{"compound": "one He atom on free-standing monolayer 1H-WS2 with a vacancy of one W and three of its S neighbours (cut from the upper face)", "system": "in its physisorption well on the way out below", "method": "r2SCAN+rVV10", "remark": "the defect has reconstructed, with an atom moved to another site", "height above the sheet's mid-plane [Å]": -3.72, "lateral distance from the defect's centre [Å]": 1.85, "Bader charge of He [e]": -0.01, "shortest distance from the guest He to the sheet's W [Å]": 4.06, "shortest distance from the guest He to the sheet's S [Å]": 3.71, "largest displacement of an atom of the sheet [Å]": 0.00}
{"compound": "one Y adatom on free-standing monolayer h-BN with a Stone-Wales defect", "system": "adatom arriving from the upper side, at its relaxed position", "method": "r2SCAN+rVV10", "remark": "this method missed its lab check; the atom heals the defect", "height above the sheet's mid-plane [Å]": 1.95}